Simulation summary

Q: What does DFT-PBEsol give for the (11-20) surface of wurtzite InN (P63mc) (5.4 Å film) (remark: doubtful: it includes the strain energy of another functional's geometry)?
A: The surface energy per unit area is 1.46 J m⁻².

Task: estimate the PW91 result for the (11-20) surface of CdHgSTe (P3m1) (8.7 Å film) (remark: doubtful: it includes the strain energy of another functional's geometry).
Answer: surface energy per unit area 0.08 J m⁻²

Q: What does PET-OMAD-S (machine-learned potential) give for the (11-20) face of hexagonal WZrC2 (#187) (6.1 Å film)?
A: The surface energy per unit area is 2.66 J m⁻².

Task: estimate the DFT-PBEsol result for the (001) face of powellite (MoCaO4) (11.6 Å film) (remark: doubtful: it includes the strain energy of another functional's geometry).
Answer: surface energy per unit area 0.48 J m⁻²